Simulation summary

LaYBC2 in I4mm, (100) surface, 11.2 Å film by r²SCAN+SOC => density of states within about 0.2 eV of the Fermi level 0.441 states/eV per atom
CoPt2Ni3 in P-3m1, (10-10) surface, 4.6 Å film by HSE12s => density of states within about 0.2 eV of the Fermi level 0.279 states/eV per atom, spin polarisation near the Fermi level -1.70 %
(110) CaBi surface in P4/mmm, #123, 7.9 Å film by PBEsol (remark: doubtful) => density of states within about 0.2 eV of the Fermi level 0.836 states/eV per atom
InGa4Al in C2/m, (110) surface, 11.8 Å film by BEEF-vdW (remark: doubtful) => density of states within about 0.2 eV of the Fermi level 0.376 states/eV per atom